With one-shot HSE06 on r2SCAN+rVV10 orbitals and geometries, we obtain for a free-standing HfO₂ slab (parent phase: antipolar orthorhombic Pbca, orientation: (100), cation layers: 6) (indexed with a = 10.0 Å, b = 5.2 Å, c = 5.0 Å, 1 × (O → 2 F) per 26 Å² surface cell on each side) (remark: not checked against measurements) a surface energy per unit area (mean of both faces, relative to the crystal and free HF and H2O at 0 K) of 0.43 J/m2, a total energy referenced to the monoclinic (P21/c) bulk crystal and isolated HF and H₂O at T = 0 K of 174.7 meV per cation, a parent-crystal ΔE vs. bulk monoclinic (P21/c) of 56.9 meV per cation, a ΔE per O → 2 F exchange vs. the bare slab (HF in, H₂O out, negative if favorable) of -2.506 eV and an ionisation energy change ΔIE from the bare film (bulk band-edge reference, two-face average) of 1.23 eV.
With scalar-relativistic PBE0, we obtain for a two-atom system of uncharged Ne and Lu in free space (lowest-energy state found, with respect to the isolated atoms) (remark: not checked against measurements) a pair interaction energy at an interatomic distance of 3.25 Å of 0.043 eV.
Calculations on gaseous TaH2Cl2 (name: dichlorodihydridotantalum) with ωB97M-V without VV10//ωB97X-D3(BJ) (remark: not checked against measurements) yield a mean electronic polarisability at zero frequency of 10.8 Å3.
With HISS, we obtain for substitutional Cl at the O site in a-InGaZnO with In:Ga:Zn = 1:3:2 (nearest neighbors of the original O atom: Ga (1.84 Å), Zn (1.98 Å), Ga (2.01 Å), Zn (2.16 Å), E_F = E_C, vs. ½Cl₂ and ½O₂) (remark: a learned potential made the glass; not checked against measurements; one site in one model; a lower form of another sort isn't counted) an E_form, charge state +1 of 3.65 eV.